Simulation summary

formula  symmetry  system  method  remark  result
CdZn2Te3  P3m1  -  r2SCAN+rVV10  -  calculated largest spacing between adjacent energy levels near the Fermi level 1.320 eV; calculated gap between the highest occupied and lowest unoccupied levels 1.320 eV
ordered In0.25Al0.75P0.5As0.5  P1, No. 1  Si-on-P substitution (next to 3 Al and 1 In), 1-in-12 replacement  PBEsol+D3(BJ)  doubtful: it includes the strain energy of another functional's geometry  energy of substitution 2.0 eV
Si5C  Cm  Sb substituting for Si (site 3 of 10), 1 in 30  N12  -  near-Fermi-level density of states (DOS, window half-width ≈ 0.4 eV) 0.108 states/eV per atom
IrPt  P4/nmm, No. 129  Cu-on-Ir substitution, 1-in-16 replacement  MACE-MPA-0 (machine-learned potential)  -  energy of substitution 0.2 eV
cadmium selenide  R3m, No. 160  neutral vacancy on the Cd sublattice (site 1 of 3), 42-atom host supercell, Cd-rich regime  PBEsol  -  energy of formation 3.3 eV
ordered ZrSe0.5S0.5  Pc, No. 7  -  GFN1-xTB (tight binding)  -  incompressibility 60 GPa
Sc2Zr3N4  P-3m1  (10-10) surface, 11.1 Å film  r2SCAN+D3(BJ)-ATM  -  E_vac − EF 3.5 eV
LiFePO4  Cmcm  -  HSEsol  doubtful  calculated largest spacing between adjacent energy levels near the Fermi level 3.067 eV